clean Co(0001) surface, surface Co atom (bonded to H and 9 Co; level with the adsorbate-free surface's top heavy atom; one of 6 alike) beside reacted GeH4 (split into GeH (on Co) and 3 × H (on Co)), surface coverage 1.19 nm⁻² by PBEsol ΔSCF on r2SCAN+rVV10 geometries (remark: its lab check passed, but had no case like this; other products may be lower; about the mean of a spin-split line) -> Co 2p3/2 BE shift from the substrate signal -0.15 eV